Computed values

When Tl3SbS3 (space group R3m) is calculated with r²SCAN, the ρ is 6.79 g/cm^3, the E<sub>hull</sub> (compound itself excluded from the hull) is -8 meV per atom and the cohesive energy is 2.96 eV per atom. When antimonic oxide (Sb<sub>2</sub>O<sub>5</sub>) (space group #9) is calculated with r²SCAN, the ρ is 4.67 g/cm^3, the E<sub>hull</sub> (compound itself excluded from the hull) is 171 meV per atom and the cohesive energy is 4.00 eV per atom. Experimentally, Sb2O5 (C2/c) has a density of 6.7 g/cm³ and a cohesive energy of 4.2 eV per atom. When Re3B (space group C2/m) is calculated with r²SCAN, the ρ is 19.16 g/cm^3, the E<sub>hull</sub> (compound itself excluded from the hull) is -27 meV per atom, the cohesive energy is 7.43 eV per atom and the density of states at the Fermi level is 0.50 per eV per atom. Measurements on Re3B (Cmcm) find a density of 19.4 g/cm³. When MnRu<sub>2</sub>Sb (space group #225) is calculated with PBE, the ρ is 10.37 g/cm^3, the E<sub>hull</sub> (compound itself excluded from the hull) is 16 meV per atom, the cohesive energy is 5.10 eV per atom and the density of states at the Fermi level is 0.77 per eV per atom. We ran r²SCAN on HfCoH6 (space group C2/c) and found that its ρ is 7.79 g/cm^3, its E<sub>hull</sub> (compound itself excluded from the hull) is 104 meV per atom, its cohesive energy is 3.28 eV per atom and its density of states at the Fermi level is 0.12 per eV per atom. We ran PBEsol on Pr2CuSb4 (space group P-4m2) and found that its ρ is 7.57 g/cm^3 and its density of states at the Fermi level is 0.36 per eV per atom. When CoFe<sub>2</sub>Ni (space group #225) is calculated with PBE, the ρ is 8.23 g/cm^3, the E<sub>hull</sub> (compound itself excluded from the hull) is 97 meV per atom, the cohesive energy is 4.88 eV per atom and the density of states at the Fermi level is 1.67 per eV per atom. When Zr5Pb3Te (space group P63/mcm) is calculated with r²SCAN, the ρ is 9.55 g/cm^3, the E<sub>hull</sub> (compound itself excluded from the hull) is 35 meV per atom, the cohesive energy is 4.85 eV per atom and the density of states at the Fermi level is 0.29 per eV per atom. When rubidium copper trichloride (RbCuCl<sub>3</sub>) (space group #140) is calculated with r2SCAN+rVV10, the ρ is 3.60 g/cm^3, the E<sub>hull</sub> (compound itself excluded from the hull) is -26 meV per atom and the cohesive energy is 3.23 eV per atom. When GaMn<sub>2</sub>Pt<sub>4</sub>Ti (space group #65) is calculated with PBE, the ρ is 14.00 g/cm^3, the E<sub>hull</sub> (compound itself excluded from the hull) is 32 meV per atom, the cohesive energy is 5.34 eV per atom and the density of states at the Fermi level is 0.52 per eV per atom. When BeCe<sub>3</sub>Si<sub>5</sub> (space group #189) is calculated with PBE, the ρ is 5.44 g/cm^3, the E<sub>hull</sub> (compound itself excluded from the hull) is -34 meV per atom, the cohesive energy is 5.06 eV per atom and the density of states at the Fermi level is 1.44 per eV per atom. When CsO<sub>8</sub>P<sub>2</sub>Ru (space group #164) is calculated with r²SCAN, the ρ is 3.50 g/cm^3 and the cohesive energy is 4.99 eV per atom.